DFT-r2SCAN gives Zr on Ru's site in amorphous Ru80P20 (mean over sites) (remark: not checked against measurements; a learned potential made the glass; other atoms move most in some hops; some hops end in hardly any well; only 2 sites gave a value; sites were chosen for an easy hop of the host's atom) a barrier to hop into a neighbouring Ru vacancy of 0.51 eV.